hydrogen-terminated silicon (110) with one Si-H bond per top-layer atom, etch step (*Si)(*SiH)2SiF + HF(g) → (*Si)(*SiH)SiF2 + *SiH2 (HF breaking the Si-Si chain bond), 1.25 nm² supercell | transition-state theory on HSE06-D3(BJ)//r²SCAN+rVV10 with a CCSD(T) cluster correction (remark: r2SCAN+rVV10 missed its lab check on barriers) | log10 of the rate of crossing the barrier in s⁻¹ (from the gas at 1 Torr, per free site, 25 °C): -28.8 | log10 of the rate of crossing the barrier in s⁻¹ (from the gas at 1 Torr, per free site, 250 °C): -15.1 | log10 of the rate of crossing the barrier in s⁻¹ (from the gas at 1 Torr, per free site, 600 °C): -7.8 | log10 of the rate constant of crossing the barrier in s⁻¹ (from the adsorbed state, 25 °C): -23.1 | log10 of the rate constant of crossing the barrier in s⁻¹ (from the adsorbed state, 250 °C): -8.1
(101) surface of α-cristobalite SiO<sub>2</sub> with a single-silanol density of 4.9 nm⁻², etch step (*O)2SiF2 + H2(g) → (*O)SiHF2 + *OH (H2 breaking the Si-O back bond; once the site has reacted with 1 HF), 1.63 nm² supercell | transition-state theory on HSE06-D3(BJ)//r²SCAN+rVV10 (remark: r2SCAN+rVV10 missed its lab check on barriers) | log10 of the rate of crossing the barrier in s⁻¹ (from the gas at 1 Torr, per free site, 25 °C): -35.3 | log10 of the rate of crossing the barrier in s⁻¹ (from the gas at 1 Torr, per free site, 250 °C): -18.8 | log10 of the rate of crossing the barrier in s⁻¹ (from the gas at 1 Torr, per free site, 600 °C): -10.1
clean Si(001)-2×1, reaction Ge2H6(g) → Ge2H5* + H* (dissociative adsorption) at neighbouring atoms of two dimers in one row (bare Ge and bare Ge), 2.36 nm² cell | transition-state theory on RPBE//r²SCAN+rVV10 (remark: r2SCAN+rVV10 missed its lab check on barriers) | log10 of the rate of crossing the barrier in s⁻¹ (from the gas at 1 Torr, per free site, 400 °C): -2.8 | log10 of the rate of crossing the barrier in s⁻¹ (from the gas at 1 Torr, per free site, 600 °C): -1.9 | log10 of the rate of crossing the barrier in s⁻¹ (from the gas at 1 Torr, per free site, 800 °C): -1.3 | log10 of the rate of crossing the barrier in s⁻¹ (from the gas at 1 Torr, per free site, 1000 °C): -0.9